First-principles data

Formula, Symmetry, System, Method, Remark, Impurity–vacancy binding energy (positive if attractive) [eV]
W₂C, "P3̄1m, no. 162", "Ga diffusion via vacancies, substituting for W, as a complex with a vacant W site", optB86b-vdW on r2SCAN geometries, not checked against measurements, 0.72
HfN, Fm-3m, "Ca migration by the vacancy mechanism, on Hf's site, paired with a vacancy of Hf", PBEsol on r2SCAN geometries, not checked against measurements, 0.03
RhSi, "Pnma, no. 62", "Li diffusion via vacancies, Si-site species + V_Si pair, cell setting with b < a < c", RPBE on r2SCAN geometries, not checked against measurements, 0.15
IrSi, "Pnma, no. 62", "Ti diffusion via vacancies, Ir-site species + V_Ir pair, cell setting with b < a < c", PBEsol on r2SCAN geometries, not checked against measurements, 0.24
Ti₂AlC, "P6₃/mmc, no. 194", "K diffusion via vacancies, substituting for Al, as a complex with a vacant Al site", optB86b-vdW on r2SCAN geometries, not checked against measurements; a structure wasn't relaxed in its final electronic state, 0.24
RuAl, "Pm3̄m, no. 221", "Cr diffusion via vacancies, substituting for Al, as a complex with a vacant Al site", PBEsol on r2SCAN geometries, not checked against measurements; the vacancy wasn't relaxed in its final electronic state; in the lowest pair an atom of Ru has filled the Al vacancy and left its own site empty, 0.02
WC, P-6m2, "Ge migration by the vacancy mechanism, on W's site, paired with a vacancy of W", PBEsol on r2SCAN geometries, not checked against measurements, 0.64
IrAl, "Pm3̄m, no. 221", "Sc diffusion via vacancies, substituting for Al, as a complex with a vacant Al site", r²SCAN, not checked against measurements; the ideal crystal is unstable in this method, 0.02
ScAl, "Pm3̄m, no. 221", "vanadium diffusion via vacancies, substituting for Al, as a complex with a vacant Al site", RPBE on r2SCAN geometries, not checked against measurements, -0.06
Mo3Si, Pm-3n, "Au migration by the vacancy mechanism, on Mo's site, paired with a vacancy of Mo", r²SCAN, not checked against measurements, 1.73
HfC, "Fm3̄m, no. 225", "Zn diffusion via vacancies, substituting for Hf, as a complex with a vacant Hf site", optB86b-vdW on r2SCAN geometries, not checked against measurements, 2.61
Ni₂Al₃, "P3̄m1, no. 164", "Ti diffusion via vacancies, substituting for Al, as a complex with a vacant Al site", RPBE on r2SCAN geometries, not checked against measurements, 0.10
NbN, P-6m2, "Rh migration by the vacancy mechanism, on Nb's site, paired with a vacancy of Nb", RPBE on r2SCAN geometries, not checked against measurements, 0.92
TaN, P-6m2, "Rh migration by the vacancy mechanism, on N's site, paired with a vacancy of N", RPBE on r2SCAN geometries, not checked against measurements, 1.06
TiAl₃, "I4/mmm, no. 139", "Sc diffusion via vacancies, substituting for Al, as a complex with a vacant Al site", optB86b-vdW on r2SCAN geometries, not checked against measurements; the host rearranges differently round the pair and the lone vacancy; in the lowest pair an atom of Ti has filled the Al vacancy and left its own site empty, 0.78
MoP, "P6̄m2, no. 187", "In diffusion via vacancies, substituting for Mo, as a complex with a vacant Mo site", PBEsol on r2SCAN geometries, not checked against measurements; a structure wasn't relaxed in its final electronic state, 0.37
IrO₂, "P4₂/mnm, no. 136", "Rh diffusion via vacancies, substituting for Ir, as a complex with a vacant Ir site", r²SCAN, not checked against measurements, 0.01
RuSi, "Pm3̄m, no. 221", "Pt diffusion via vacancies, substituting for Ru, as a complex with a vacant Ru site", PBEsol on r2SCAN geometries, not checked against measurements; may not be converged with the cell's size, 0.38
RuTi, Pm-3m, "Si migration by the vacancy mechanism, on Ti's site, paired with a vacancy of Ti", PBEsol on r2SCAN geometries, not checked against measurements, -0.05
Pd₂Si, "P6̄2m, no. 189", "Re diffusion via vacancies, substituting for Pd, as a complex with a vacant Pd site", optB86b-vdW on r2SCAN geometries, not checked against measurements, 0.32
Ni₃Si, "Pm3̄m, no. 221", "Cu diffusion via vacancies, substituting for Ni, as a complex with a vacant Ni site", optB86b-vdW on r2SCAN geometries, not checked against measurements, 0.07
NiAl, "Pm3̄m, no. 221", "Be diffusion via vacancies, substituting for Ni, as a complex with a vacant Ni site", PBEsol on r2SCAN geometries, not checked against measurements, 0.02
Ti, "P6₃/mmc, no. 194", "Ir diffusion via vacancies, substituting for Ti, as a complex with a vacant Ti site", r²SCAN, not checked against measurements, 0.36
Al₃Sc, "Pm3̄m, no. 221", "Ca diffusion via vacancies, substituting for Al, as a complex with a vacant Al site", r²SCAN, not checked against measurements, 0.53
MoC, "P6̄m2, no. 187", "Pd diffusion via vacancies, substituting for Mo, as a complex with a vacant Mo site", r²SCAN, not checked against measurements, 0.78
MoSi₂, "I4/mmm, no. 139", "Ir diffusion via vacancies, starting from an Ir_Si–V_Si pair, whose minimum-energy arrangement puts Ir on the Mo sublattice", PBEsol on r2SCAN geometries, not checked against measurements; may not be converged with the cell's size; the host rearranges differently round the pair and the lone vacancy, 1.17
ZrSi2, Cmcm, "Ga migration by the vacancy mechanism, on Si's site, paired with a vacancy of Si, axes c < a < b", RPBE on r2SCAN geometries, not checked against measurements, -0.08
WSi₂, "I4/mmm, no. 139", "Cd diffusion via vacancies, substituting for Si, as a complex with a vacant Si site", r²SCAN, not checked against measurements; may not be converged with the cell's size, -0.10
RhAl, "Pm3̄m, no. 221", "Mg diffusion via vacancies, substituting for Rh, as a complex with a vacant Rh site", PBEsol on r2SCAN geometries, not checked against measurements, 0.20
Mo3Al, Pm-3n, "Ge migration by the vacancy mechanism, starting from Ge on Mo's site and a vacancy of Mo, whose lowest pair has Ge moved to Al's site", PBEsol on r2SCAN geometries, not checked against measurements; the host rearranges differently round the pair and the lone vacancy, 1.46
OsAl, "Pm3̄m, no. 221", "vanadium diffusion via vacancies, initial configuration V on Os site plus V(Os), ground-state pair has V shifted to the Al site", r²SCAN, not checked against measurements; the host rearranges differently round the pair and the lone vacancy, 0.75
Ni₂Si, "Pnma, no. 62", "Re diffusion via vacancies, Ni-site species + V_Ni pair, cell setting with b < a < c", PBEsol on r2SCAN geometries, not checked against measurements, 0.14